Relaxed structures from a DFT study of interstitial O near the interface of HfO2/SiO2 on Si(110)

They can include metastable forms and reference structures, such as a clean host or a free molecule. Learned potentials proposed many of the starting structures, and made any amorphous part.

A periodic cell (H4Hf34O131Si122, charge -1, net moment 1 μB), relaxed in r2SCAN:
291
Lattice="10.8885 0 0 0 11.549 0 -0.6497 0.8591 35.8661" pbc="T T T"
Si 2.385 5.872 0.149
Si 8.001 6.025 0.236
Si 6.69 8.001 0.245
Si 2.527 9.889 0.228
Si 6.74 3.984 0.315
Si 1.167 7.932 0.295
Si 7.889 10.059 0.33
Si 2.567 2.158 0.446
Si 6.48 0.398 0.501
Si 8.085 2.073 0.494
Si 1.086 3.964 0.514
Si 1.214 0.249 0.551
Si 3.905 5.992 2.06
Si 5.334 4.098 2.246
Si 9.313 6.008 2.238
Si 5.282 7.939 2.167
Si 3.861 9.832 2.203
Si 10.706 7.942 2.257
Si 9.314 9.881 2.257
Si 5.154 0.238 2.368
Si 9.417 2.13 2.396
Si 3.906 2.212 2.356
Si 10.677 4.087 2.424
Si 10.749 0.201 2.451
Si 2.574 6.023 4.096
Si 6.592 7.93 4.148
Si 6.615 0.222 4.2
Si 7.961 2.154 4.232
Si 6.634 4.105 4.204
Si 7.981 6.03 4.176
Si 1.165 7.925 4.188
Si 2.543 9.83 4.181
Si 7.969 9.845 4.193
Si 1.22 0.222 4.322
Si 2.52 2.194 4.256
Si 1.185 4.127 4.29
Si 5.257 0.239 6.101
Si 3.908 2.176 6.149
Si 5.268 4.101 6.123
Si 3.899 6.023 6.078
Si 9.327 6.029 6.107
Si 5.27 7.937 6.098
Si 10.703 7.937 6.12
Si 3.91 9.854 6.107
Si 9.328 9.856 6.132
Si 10.692 0.237 6.193
Si 9.333 2.173 6.159
Si 10.69 4.11 6.198
Si 6.609 0.25 8.007
Si 2.53 6.021 8.025
Si 7.975 6.023 8.024
Si 6.601 7.938 8.042
Si 1.186 7.955 8.027
Si 2.541 9.871 8.035
Si 1.182 0.244 8.093
Si 2.53 2.179 8.065
Si 7.979 2.175 8.092
Si 1.174 4.099 8.12
Si 6.611 4.101 8.062
Si 7.974 9.869 8.072
Si 5.203 0.247 9.873
Si 9.41 6.036 9.882
Si 5.191 7.934 9.941
Si -0.152 0.263 10.027
Si 3.858 2.194 10.002
Si 9.383 2.175 10.008
Si 5.221 4.109 9.973
Si 3.828 5.997 10
Si -0.156 7.963 9.95
Si 3.854 9.868 9.994
Si 9.369 9.884 9.994
Si -0.161 4.101 10.078
Si 8.021 6.064 11.715
Si 6.638 11.824 11.679
Si 6.709 4.165 11.776
Si 6.639 7.941 11.769
Si 7.999 2.152 11.89
Si 1.177 7.929 11.884
Si 2.487 9.876 11.944
Si 7.97 9.884 11.888
Si 1.201 0.313 11.956
Si 2.537 2.277 11.983
Si 2.464 5.97 11.974
Si 0.997 4.062 12.172
Si 5.205 11.821 13.465
Si 4.164 2.309 13.692
Si 4.013 6.007 13.736
Si 9.18 6.06 13.718
Si -0.219 7.852 13.749
Si 5.333 7.961 13.696
Si 4.03 9.875 13.713
Si 9.321 9.761 13.838
Si 6.177 3.595 13.961
Si 0.194 11.359 14.028
Si 10.273 4.036 14.136
Si 8.299 2.506 14.259
H 6.141 11.885 14.579
H 8.18 6.266 14.808
O 1.38 10.51 14.78
O 6.233 8.249 15.034
O 3.538 2.786 15.164
O 3.433 5.456 15.19
O 0.589 7.705 15.189
O 8.552 9.38 15.248
O 0.081 0.831 15.356
O 8.112 1.351 15.427
O 5.724 4.277 15.41
O 4.025 9.936 15.355
O 0.182 4.286 15.583
Si 4.149 4.141 15.871
Si 7.116 9.216 15.982
O 6.648 10.755 16.219
Si 0.867 11.302 16.391
Si 0.838 8.498 16.567
Si 7.478 0.521 16.689
O 0.055 9.9 16.762
Si 3.328 10.004 16.783
O 2.408 8.67 16.899
O 2.439 11.344 16.912
Si -0.14 4.396 17.156
O 9.378 5.245 17.39
O 7.112 8.497 17.413
O 4.004 4.045 17.453
O 6.453 1.442 17.567
O 8.651 11.583 17.665
O 10.53 2.917 17.762
O 0.254 7.648 17.799
O 0.322 11.966 17.895
O 4.396 9.939 18.005
O 1.031 5.065 18.052
Si 0.497 1.854 18.595
Si 8.649 5.799 18.704
O 7.066 5.967 18.709
O 2.003 2.274 19.041
Si 6.57 1.842 19.14
O 9.048 7.373 19.105
O 7.295 3.257 19.295
Si -0.28 7.892 19.28
Hf 6.923 8.109 19.295
Hf 3.711 3.703 19.362
Hf 9.474 11.17 19.37
Si 4.299 9.434 19.54
O 4.694 7.822 19.589
Si 1.221 5.376 19.65
O 5.06 2.052 19.815
O 8.083 9.693 19.826
O 2.802 5.488 19.873
O 7.41 0.72 19.977
O -0.185 1.377 20.03
O -0.242 9.367 19.96
O 9.035 5.035 20.094
O 0.517 6.767 20.143
O 2.953 9.927 20.235
O 5.663 9.884 20.338
O 0.581 4.169 20.527
O 5.049 4.83 20.489
Hf 7.022 4.626 20.7
O 6.715 6.802 21.029
Hf 1.663 1.578 21.172
O 3.095 2.993 21.192
Hf 4.494 6.669 21.382
Hf 7.105 10.825 21.448
O 9.183 11.277 21.466
O 3.215 0.532 21.941
Hf 10.108 4.7 21.928
Hf 4.666 2.084 22.015
O 6.44 3.082 22.034
O 3.087 7.979 22.014
O 0.794 11.24 22.021
O 9.565 7.439 22.094
Hf 10.031 9.424 22.187
Hf 2.507 10.036 22.185
O 8.078 5.063 22.532
O 7.83 9.236 22.543
O 5.723 11.898 22.523
O 9.485 2.927 22.728
O 3.421 5.594 22.794
Hf 7.748 7.165 22.82
O 1.038 2.232 22.906
O 0.56 5.558 22.987
O 0.962 8.795 22.966
O 5.611 7.404 23.111
Hf 10.169 0.888 23.193
Hf 1.811 6.994 23.441
Hf 7.622 2.934 23.709
O 8.254 0.98 23.813
O 3.785 2.906 23.756
O 3.828 10.002 23.766
O 9.804 10.49 23.856
O 5.998 4.699 24.438
Hf 4.028 4.833 24.516
Hf 5.036 11.637 24.526
Hf 4.907 8.471 24.632
O 6.328 10.089 24.649
O 6.062 1.866 24.71
Hf 1.957 2.279 24.763
O 8.343 6.786 24.768
O 3.334 7.136 24.852
O 0.226 1.101 25
O 3.196 0.737 25.253
O 2.096 4.271 25.281
O 0.685 6.799 25.372
Hf 8.324 10.515 25.376
O 7.967 3.51 25.631
Hf 7.17 5.445 25.999
O 5.877 7.077 26.013
O 9.822 9.26 26.008
Hf 9.817 7.368 26.124
O 8.874 12.021 26.452
O 4.534 9.242 26.62
O 5.359 11.805 26.609
Hf 6.451 2.328 26.682
O 3.903 5.418 26.65
Hf 1.761 5.667 26.792
O 1.627 2.016 26.88
O 7.433 9.751 27.043
Hf -0.091 12.042 27.016
O 4.407 2.549 27.15
O 8.602 6.133 27.322
Hf 3.294 0.76 27.381
O 6.234 4.271 27.366
O 1.754 10.822 27.366
Hf 4.47 7.338 27.468
O 0.155 4.653 27.562
O 2.457 7.543 27.619
Hf 5.805 10.184 27.9
O -0.12 7.412 27.996
Hf 1.127 9.037 28.252
Hf 4.415 4.167 28.386
O -0.42 1.738 28.453
O 6.818 1.729 28.503
O 2.472 4.529 28.462
O -0.502 10.441 28.462
Hf 1.051 3.02 28.684
O 5.406 8.491 28.943
Hf 9.787 5.666 28.961
O 4.908 6.045 29.028
O 4.343 11.423 28.988
O 2.643 1.797 29.249
O 8.002 11.312 29.556
O 8.258 4.629 29.721
Si 9.454 10.624 29.781
Si 7.306 1.186 29.927
O 0.201 4.321 30.12
O 1.723 8.982 30.075
O 4.681 3.28 30.288
O 9.081 9.159 30.253
Hf 4.111 1.121 30.562
O 8.358 2.188 30.612
O 9.761 6.752 30.628
Hf 5.358 7.199 30.632
O 6.043 0.921 30.894
O -0.555 11.446 30.857
Si 8.172 3.739 31.057
O 7.222 7.465 31.089
Si 8.773 7.889 31.178
O 3.984 8.384 31.355
Si 2.39 8.474 31.477
O 0.41 2.284 31.612
Si 0.049 3.874 31.687
Si 5.182 4.029 31.687
O 4.811 5.575 31.702
O 6.781 3.883 31.861
O 1.788 7.021 31.871
Si -0.261 0.872 32.094
O 9.389 4.074 32.101
O 3.27 11.756 32.088
O 1.094 4.64 32.655
O 9.034 8.381 32.702
O 2 9.479 32.675
O 4.408 3.088 32.787
O 9.259 1.118 32.914
Si 1.276 6.188 33.148
Si 2.259 11.013 33.11
O 0.822 11.743 33.068
O -0.192 6.629 33.637
Si 9.58 7.707 34.042
Si 4.337 3.064 34.415
O 2.261 6.415 34.44
Si 8.948 1.171 34.488
O 2.729 10.971 34.675
O 8.396 6.931 34.827
O 8.125 2.513 34.897
O 2.794 3.076 34.902
O 5.096 4.419 34.914
H 5.135 8.846 34.921
O 8.17 11.349 34.891
O 5.025 1.699 34.971
O 10.253 8.855 34.965
O -0.52 1.285 35.214
H -0.515 4.649 35.246

A periodic cell (H4Hf34O131Si122, charge -2), relaxed in r2SCAN:
291
Lattice="10.8885 0 0 0 11.549 0 -0.6497 0.8591 35.8661" pbc="T T T"
Si 2.384 5.875 0.162
Si 7.998 6.022 0.24
Si 6.686 7.998 0.238
Si 2.525 9.887 0.241
Si 6.735 3.981 0.311
Si 1.162 7.931 0.306
Si 7.888 10.055 0.327
Si 2.568 2.157 0.443
Si 1.209 0.251 0.542
Si 6.478 0.392 0.502
Si 8.079 2.07 0.49
Si 1.085 3.962 0.511
Si 3.902 5.992 2.066
Si 5.332 4.097 2.241
Si 9.306 6.005 2.241
Si 5.279 7.938 2.163
Si 3.857 9.829 2.212
Si 10.697 7.941 2.264
Si 9.303 9.879 2.256
Si 5.156 0.233 2.373
Si 10.738 0.2 2.432
Si 9.404 2.127 2.392
Si 3.907 2.208 2.35
Si 10.668 4.082 2.416
Si 2.56 6.022 4.1
Si 6.584 7.927 4.145
Si 6.606 0.217 4.22
Si 7.954 2.149 4.235
Si 2.514 2.19 4.246
Si 6.628 4.104 4.204
Si 7.978 6.029 4.185
Si 1.156 7.927 4.196
Si 2.54 9.827 4.194
Si 7.964 9.84 4.198
Si 1.213 0.218 4.295
Si 1.177 4.121 4.279
Si 5.242 0.23 6.123
Si 3.897 2.171 6.144
Si 5.246 4.105 6.113
Si 3.881 6.026 6.082
Si 9.329 6.027 6.118
Si 5.249 7.939 6.085
Si 10.711 7.934 6.145
Si 9.323 9.848 6.136
Si 3.885 9.851 6.14
Si 10.692 0.227 6.164
Si 9.331 2.164 6.159
Si 10.687 4.103 6.189
Si 1.191 0.213 8.047
Si 6.58 0.244 8.047
Si 6.595 4.105 8.042
Si 7.958 6.035 8.024
Si 6.571 7.933 8.026
Si 2.521 2.164 8.06
Si 7.947 2.175 8.076
Si 1.174 4.097 8.106
Si 2.532 6.016 8.052
Si 1.2 7.968 8.06
Si 2.59 9.864 8.129
Si 7.938 9.856 8.059
Si 10.65 0.25 9.891
Si 9.387 6.065 9.891
Si 5.157 7.982 9.911
Si 5.168 11.719 9.923
Si 3.852 2.154 9.999
Si 9.357 2.19 9.974
Si 5.229 4.069 9.968
Si 10.687 4.131 10.029
Si 3.868 5.999 10.017
Si -0.156 7.992 9.982
Si 9.311 9.87 9.982
Si 3.74 9.85 10.211
Si 6.793 4.039 11.74
Si 8.003 6.019 11.746
Si 6.618 7.902 11.729
Si 6.654 11.825 11.721
Si 0.983 0.357 11.837
Si 2.32 2.255 11.83
Si 8.082 2.099 11.942
Si 1.172 7.973 11.937
Si 7.952 9.841 11.926
Si 2.471 6.036 11.971
Si 0.982 4.149 12.086
Si 2.098 10.041 12.668
Si 5.187 0.52 13.479
Si 5.337 4.153 13.489
Si 3.813 2.386 13.559
Si 5.305 8.023 13.644
Si 4.152 10.022 13.728
Si 9.149 5.914 13.768
Si 4.001 6.033 13.778
Si 10.631 7.704 13.751
Si 9.374 9.667 13.846
Si -0.053 11.551 13.964
Si 9.2 1.781 14.07
Si 10.368 3.934 14.063
O 1.329 10.44 14.155
H 5.955 0.812 14.695
H 8.136 6.082 14.852
O 6.271 8.272 14.958
O 3.291 2.781 15.119
O 5.62 3.999 15.166
O 0.654 7.597 15.165
O 3.466 5.485 15.289
O 8.636 9.29 15.297
O 8.18 1.511 15.411
O 4.173 10.038 15.399
O 0.364 0.729 15.484
O 0.26 4.24 15.545
Si 4.098 4.045 15.81
Si 7.147 9.235 15.901
O 6.754 10.805 16.064
Si 0.956 8.425 16.491
Si 7.538 0.584 16.584
O 0.207 9.857 16.572
Si 0.874 11.316 16.639
O 2.529 8.617 16.808
Si 3.421 9.977 16.778
O 2.459 11.27 16.915
Si -0.083 4.33 17.097
O 4.063 3.917 17.416
O 9.435 5.174 17.371
O 7.049 8.533 17.355
O 6.483 1.42 17.534
O 8.667 11.604 17.634
O 10.562 2.845 17.713
O 0.352 7.699 17.797
O 1.058 5.013 18.038
O 4.426 9.969 18.058
O 0.31 11.861 18.097
O 7.112 5.903 18.645
Si 0.443 1.839 18.673
Si 8.701 5.731 18.668
O 9.073 7.331 19.013
Si 6.575 1.806 19.102
O 1.972 2.217 19.064
Si -0.275 7.894 19.243
Hf 6.931 7.978 19.174
O 7.338 3.198 19.31
Hf 3.713 3.687 19.322
Hf 9.319 11.172 19.41
Si 1.238 5.379 19.624
O 4.808 7.924 19.648
Si 4.259 9.506 19.597
O 5.071 2.045 19.789
O 2.823 5.498 19.837
O 7.886 9.646 19.825
O 10.52 9.36 19.941
O 7.39 0.667 19.966
O -0.268 1.436 20.101
O 9.05 5.013 20.089
O 0.518 6.768 20.113
O 2.791 9.815 20.164
O 5.065 4.813 20.441
O 0.603 4.177 20.515
O 5.354 10.16 20.595
Hf 7.037 4.579 20.694
O 6.733 6.736 21.009
Hf 1.656 1.568 21.174
O 3.089 2.99 21.169
Hf 4.524 6.653 21.381
Hf 7.013 10.787 21.498
O 9.123 11.242 21.491
Hf 10.125 4.664 21.923
O 3.222 12.055 21.873
Hf 4.661 2.082 21.984
O 6.434 3.082 22.046
O 3.117 7.964 22.012
O 0.785 11.233 22.014
O 9.565 7.431 22.084
Hf 2.512 10.023 22.142
Hf 10.014 9.412 22.188
O 8.1 5.032 22.526
O 7.809 9.208 22.552
O 5.738 11.971 22.601
O 9.485 2.899 22.736
O 3.446 5.576 22.781
Hf 7.752 7.134 22.8
O 1.045 2.227 22.915
O 0.971 8.783 22.93
O 0.568 5.549 22.972
O 5.623 7.401 23.093
Hf 10.169 0.874 23.196
Hf 1.822 6.988 23.424
O 3.794 2.885 23.748
Hf 7.621 2.921 23.729
O 3.832 10.012 23.75
O 8.269 0.97 23.863
O 9.807 10.474 23.861
O 6.006 4.696 24.435
Hf 4.036 4.818 24.51
Hf 5.029 11.657 24.549
Hf 4.907 8.484 24.609
O 6.328 10.105 24.644
O 6.08 1.875 24.763
Hf 1.954 2.276 24.771
O 8.353 6.765 24.753
O 3.345 7.136 24.832
O 0.227 1.094 25.004
O 3.186 0.739 25.266
O 2.102 4.27 25.273
O 0.696 6.8 25.355
Hf 8.322 10.532 25.379
O 7.981 3.522 25.638
Hf 7.175 5.454 25.996
O 5.884 7.083 25.998
O 9.801 9.249 26.008
Hf 9.822 7.36 26.112
O 8.882 12.025 26.474
O 3.907 5.419 26.64
O 4.538 9.244 26.602
O 5.343 11.81 26.629
Hf 6.465 2.343 26.711
Hf 1.764 5.67 26.787
O 1.625 2.025 26.888
O 7.424 9.776 27.047
Hf -0.086 12.05 27.029
O 4.413 2.558 27.16
O 8.604 6.142 27.318
Hf 3.295 0.772 27.401
O 6.241 4.284 27.374
O 1.76 10.828 27.375
Hf 4.475 7.342 27.451
O 0.159 4.655 27.557
O 2.462 7.547 27.602
Hf 5.793 10.191 27.902
O -0.108 7.407 27.981
Hf 1.13 9.037 28.249
Hf 4.416 4.175 28.393
O -0.417 1.747 28.464
O 6.813 1.72 28.524
O 2.474 4.539 28.46
O -0.498 10.443 28.461
Hf 1.053 3.029 28.696
O 5.395 8.495 28.933
Hf 9.789 5.669 28.96
O 4.908 6.055 29.019
O 4.341 11.43 29.004
O 2.647 1.808 29.258
O 8.009 11.312 29.573
O 8.264 4.626 29.714
Si 9.464 10.627 29.786
Si 7.308 1.182 29.948
O 0.204 4.335 30.12
O 1.726 8.973 30.068
O 4.69 3.288 30.286
O 9.097 9.16 30.254
Hf 4.116 1.132 30.583
O 8.359 2.193 30.617
O 9.758 6.756 30.62
Hf 5.355 7.203 30.629
O 6.047 0.918 30.915
O -0.54 11.454 30.851
Si 8.175 3.745 31.058
O 7.222 7.474 31.067
Si 8.774 7.893 31.18
O 3.984 8.392 31.349
Si 2.39 8.474 31.478
O 0.407 2.292 31.6
Si 0.053 3.884 31.689
Si 5.184 4.033 31.693
O 4.81 5.579 31.694
O 6.784 3.896 31.858
O 1.793 7.02 31.868
Si -0.259 0.879 32.096
O 9.392 4.086 32.097
O 3.276 11.753 32.092
O 1.102 4.645 32.65
O 9.023 8.379 32.702
O 1.993 9.486 32.662
O 4.409 3.08 32.777
O 9.256 1.116 32.904
Si 2.261 11.014 33.119
O 0.831 11.754 33.058
Si 1.275 6.194 33.153
O -0.202 6.629 33.61
Si 9.577 7.705 34.047
Si 4.334 3.059 34.416
O 2.255 6.428 34.44
Si 8.949 1.171 34.486
O 2.727 10.962 34.676
O 8.395 6.926 34.825
O 8.123 2.512 34.886
O 2.789 3.074 34.886
O 5.098 4.416 34.895
H 5.142 8.84 34.904
O 8.175 11.347 34.884
O 5.021 1.692 34.963
O -0.626 8.852 34.956
O -0.507 1.289 35.183
H -0.5 4.652 35.228

A periodic cell (H4Hf34O131Si122, charge -1, net moment 1 μB), relaxed in r2SCAN:
291
Lattice="10.8885 0 0 0 11.549 0 -0.6497 0.8591 35.8661" pbc="T T T"
Si 2.416 5.881 0.172
Si 6.773 3.994 0.334
Si 8.031 6.032 0.27
Si 1.195 7.939 0.316
Si 6.729 8.012 0.258
Si 2.555 9.896 0.253
Si 7.929 10.07 0.345
Si 6.521 0.409 0.527
Si 8.12 2.086 0.514
Si 2.603 2.169 0.474
Si 1.12 3.973 0.542
Si 1.247 0.264 0.557
Si 3.943 5.999 2.079
Si 5.322 7.943 2.178
Si 3.905 9.838 2.219
Si 5.373 4.104 2.261
Si 9.347 6.012 2.267
Si 10.738 7.946 2.278
Si 9.345 9.886 2.275
Si 5.2 0.243 2.4
Si 10.779 0.206 2.445
Si 9.447 2.134 2.421
Si 3.951 2.218 2.377
Si 10.707 4.09 2.449
Si 2.603 6.015 4.11
Si 6.65 0.216 4.248
Si 6.67 4.102 4.222
Si 8.017 6.024 4.203
Si 1.204 7.922 4.204
Si 6.628 7.923 4.16
Si 2.578 9.826 4.188
Si 8.003 9.837 4.211
Si 1.261 0.221 4.3
Si 7.993 2.148 4.261
Si 2.555 2.189 4.263
Si 1.22 4.119 4.311
Si 5.289 4.079 6.127
Si 3.917 5.998 6.097
Si 9.369 6.006 6.132
Si 5.282 7.909 6.088
Si 10.743 7.913 6.14
Si 3.936 9.834 6.122
Si 9.366 9.837 6.144
Si 5.279 0.218 6.152
Si 10.727 0.214 6.153
Si 3.934 2.158 6.162
Si 9.371 2.152 6.185
Si 10.727 4.083 6.217
Si 1.216 0.204 8.036
Si 7.988 5.984 8.026
Si 6.625 7.896 8.009
Si 6.627 0.216 8.076
Si 2.56 2.136 8.077
Si 8.002 2.13 8.117
Si 6.639 4.057 8.057
Si 2.567 5.965 8.062
Si 1.221 7.907 8.058
Si 2.573 9.827 8.053
Si 7.972 9.819 8.055
Si 1.196 4.056 8.151
Si 9.394 5.989 9.905
Si 5.253 7.863 9.914
Si 10.686 11.72 9.883
Si 3.864 2.145 10.037
Si 9.381 2.111 10.05
Si 5.287 4.028 9.989
Si 3.9 5.931 10.027
Si -0.157 7.907 9.96
Si 3.931 9.799 9.994
Si 9.338 9.81 9.975
Si 5.244 11.752 9.979
Si 10.7 4.063 10.079
Si 1.2 11.677 11.707
Si 6.812 4.027 11.799
Si 8.062 5.997 11.795
Si 6.671 7.868 11.761
Si 2.33 2.175 11.871
Si 1.237 7.846 11.856
Si 2.562 9.781 11.919
Si 7.999 9.812 11.926
Si 6.624 11.753 11.871
Si 8.04 2.054 11.993
Si 2.523 5.911 11.979
Si 0.961 4.074 12.157
Si 5.339 4.088 13.53
Si 5.096 0.404 13.619
Si 3.803 2.327 13.614
Si 5.371 7.987 13.671
Si 0.125 11.42 13.71
Si 4.04 5.995 13.804
Si 9.233 6.096 13.811
Si -0.075 7.798 13.76
Si 9.463 9.646 13.801
Si 4.07 9.884 13.752
Si 8.984 2.15 14.206
Si 10.341 4.116 14.167
O 10.281 1.183 14.309
O 1.462 11.373 14.71
H 5.779 0.645 14.891
H 8.247 6.339 14.902
O 6.37 8.325 14.943
O 3.266 2.76 15.157
O 5.612 3.948 15.208
O 0.811 7.899 15.186
O 3.477 5.465 15.306
O 8.764 9.358 15.285
O 8.009 1.605 15.432
O 3.871 9.653 15.395
O 0.239 4.278 15.649
Si 4.086 4.022 15.849
Si 7.28 9.222 15.918
O 6.83 10.773 16.134
Si 1.316 11.426 16.313
Si 7.519 0.615 16.637
Si 0.902 8.6 16.627
O 0.384 10.144 16.671
O 0.645 1.188 16.905
Si 3.474 9.818 16.924
O 2.738 11.257 17.057
Si -0.143 4.481 17.19
O 2.42 8.603 17.209
O 7.211 8.462 17.335
O 4.043 3.922 17.448
O 9.379 5.346 17.368
O 6.407 1.373 17.566
O 8.741 11.742 17.631
O -0.045 7.887 17.7
O 10.421 3.117 17.995
O 1.042 5.216 18.023
O 4.581 9.807 18.114
Si 0.516 1.895 18.331
O 7.026 5.861 18.648
Si 8.617 5.727 18.714
O 1.945 2.315 19
Si 6.473 1.786 19.131
O 8.955 7.303 19.179
Hf 6.84 7.926 19.156
Si 10.465 7.954 19.247
O 7.273 3.152 19.341
Hf 3.635 3.708 19.35
Hf 9.116 11.125 19.452
O -0.068 0.95 19.557
Si 1.227 5.504 19.625
O 4.763 7.85 19.694
Si 4.227 9.428 19.671
O 4.976 2.043 19.792
O 7.703 9.62 19.85
O 2.813 5.554 19.864
O 10.368 9.412 19.946
O 7.246 0.606 19.983
O 0.549 6.933 20.037
O 8.981 4.96 20.097
O 2.73 9.767 20.12
O 0.56 4.314 20.493
O 5.007 4.764 20.524
Hf 6.983 4.536 20.735
O 5.224 10.08 20.763
Hf 1.601 1.462 21.047
O 6.703 6.702 21.02
O 2.974 2.953 21.152
Hf 4.492 6.619 21.435
O 9.044 11.285 21.497
Hf 6.909 10.759 21.59
O 3.164 12.019 21.763
Hf 10.086 4.65 21.931
Hf 4.572 2.095 21.981
O 3.089 7.953 22.031
O 0.716 11.187 21.974
O 6.381 3.043 22.066
O 9.544 7.43 22.089
Hf 2.483 9.988 22.127
Hf 9.99 9.422 22.204
O 8.065 5.008 22.546
O 7.794 9.202 22.574
O 5.643 11.994 22.619
O 9.442 2.858 22.681
O 1.009 2.14 22.821
O 3.385 5.563 22.814
Hf 7.731 7.119 22.805
O 0.939 8.773 22.931
O 0.514 5.536 22.998
O 5.603 7.391 23.112
Hf 10.138 0.861 23.215
Hf 1.774 6.972 23.453
O 3.743 2.879 23.735
Hf 7.577 2.9 23.743
O 3.774 10.019 23.753
O 8.226 0.956 23.874
O 9.783 10.475 23.871
O 5.966 4.678 24.448
Hf 4 4.815 24.542
Hf 4.864 8.488 24.617
O 6.282 10.118 24.617
Hf 4.965 11.669 24.572
Hf 1.894 2.283 24.738
O 6.047 1.868 24.785
O 8.328 6.737 24.752
O 3.316 7.128 24.842
O 0.177 1.128 25.003
O 3.121 0.76 25.255
O 2.061 4.267 25.274
O 0.671 6.807 25.361
Hf 8.273 10.542 25.39
O 7.952 3.517 25.641
Hf 7.144 5.449 26.007
O 5.855 7.082 25.998
O 9.72 9.232 25.999
Hf 9.787 7.349 26.12
O 8.861 12.032 26.477
O 3.878 5.413 26.647
O 4.503 9.24 26.597
O 5.268 11.809 26.633
Hf 6.435 2.346 26.731
Hf 1.735 5.673 26.802
O 1.583 2.041 26.882
Hf -0.117 12.065 27.045
O 7.365 9.822 27.051
O 4.388 2.57 27.168
O 8.569 6.144 27.328
Hf 3.248 0.793 27.407
O 6.22 4.28 27.396
O 1.732 10.836 27.375
Hf 4.45 7.338 27.458
O 0.13 4.665 27.563
O 2.436 7.546 27.609
Hf 5.731 10.203 27.916
O -0.135 7.417 27.984
Hf 1.111 9.043 28.264
Hf 4.387 4.177 28.417
O 6.794 1.672 28.521
O -0.446 1.755 28.48
O 2.447 4.551 28.471
O -0.516 10.453 28.463
Hf 1.024 3.04 28.706
O 5.361 8.497 28.931
Hf 9.762 5.678 28.978
O 4.889 6.057 29.024
O 4.294 11.438 29.009
O 2.627 1.832 29.254
O 8.008 11.3 29.616
O 8.246 4.625 29.724
Si 9.472 10.635 29.81
Si 7.295 1.169 29.959
O 0.188 4.352 30.125
O 1.721 8.978 30.075
O 4.677 3.295 30.306
O 9.146 9.162 30.284
Hf 4.099 1.142 30.589
O 8.338 2.192 30.62
O 9.739 6.749 30.642
Hf 5.349 7.211 30.637
O 6.025 0.913 30.916
O -0.521 11.47 30.857
Si 8.167 3.743 31.069
O 7.214 7.515 31.061
Si 8.773 7.903 31.203
O 3.984 8.405 31.354
Si 2.389 8.483 31.487
O 0.418 2.306 31.591
Si 0.051 3.895 31.696
Si 5.182 4.041 31.713
O 4.813 5.588 31.703
O 6.781 3.9 31.874
O 1.801 7.025 31.876
Si -0.242 0.894 32.103
O 9.389 4.081 32.103
O 3.279 11.76 32.098
O 1.105 4.652 32.654
O 9.015 8.374 32.73
O 1.992 9.495 32.67
O 4.418 3.094 32.806
O 9.278 1.14 32.918
Si 2.268 11.02 33.129
O 0.845 11.771 33.069
Si 1.289 6.198 33.163
O -0.184 6.638 33.623
Si 9.597 7.711 34.068
Si 4.365 3.075 34.445
O 2.275 6.428 34.447
Si 8.987 1.191 34.504
O 2.746 10.969 34.683
O 8.165 2.533 34.912
O 2.822 3.097 34.92
O 5.137 4.43 34.918
O 8.431 6.927 34.86
H 5.178 8.852 34.931
O 8.217 11.367 34.907
O 5.05 1.709 34.996
O -0.598 8.861 34.969
O -0.466 1.311 35.195
H -0.473 4.659 35.266
